crystal  system  theory  remark  result
an O vacancy with added Cl near the interface of amorphous Al2O3 on amorphous InGa3Zn2O8  0.3 Å into the amorphous InGa3Zn2O8 from interface 1  r²SCAN  one site in one model; includes a wider rearrangement of the stack; a lower structure may be missing; not checked against measurements  passivation reaction energy (negative if exothermic) exchanging atoms with Cl2 molecules (Fermi level at mid-gap of amorphous InGa3Zn2O8) -0.85 eV; passivation reaction energy (negative if exothermic) from HCl, releasing 1/2 H2 (Fermi level at mid-gap of amorphous InGa3Zn2O8) 0.11 eV
Ga dangling bond (backed by three N) with added Cl near the interface of SiO2 on the polar faces of GaN  depth 0.7 Å in the GaN, Ga-polar (0001) face against SiO2, interface 1  r²SCAN  one site in one model; the site was built around H, so may be tight; a lower structure may be missing; the passivant also bonds to other atoms; not checked against measurements  passivation reaction energy (negative if exothermic) exchanging atoms with Cl2 molecules (Fermi level at mid-gap of GaN) -1.38 eV; passivation reaction energy (negative if exothermic) from HCl, releasing 1/2 H2 (Fermi level at mid-gap of GaN) -0.41 eV
a Si dangling bond (backed by two N and one O) with added Cl near the interface of Si4O5N2 on Si(001)  4.1 Å into the amorphous Si4O5N2 from interface 1  HSE  one site in one model; the site was built around H, so may be tight; a lower structure may be missing; not checked against measurements  passivation reaction energy (negative if exothermic) exchanging atoms with Cl2 molecules (Fermi level at mid-gap of Si) -1.06 eV; passivation reaction energy (negative if exothermic) from HCl, releasing 1/2 H2 (Fermi level at mid-gap of Si) -0.08 eV
V_O with added Cl near the a-HfO2/a-In2O3 interface  1.3 Å from interface 1 on the amorphous In2O3 side  r²SCAN  one site in one model; a nearby site is lower; a lower state of another sort isn't counted; a lower structure may be missing; not checked against measurements  passivation reaction energy (negative if exothermic) exchanging atoms with Cl2 molecules (Fermi level at mid-gap of amorphous In2O3) 0.69 eV; passivation reaction energy (negative if exothermic) from HCl, releasing 1/2 H2 (Fermi level at mid-gap of amorphous In2O3) 1.66 eV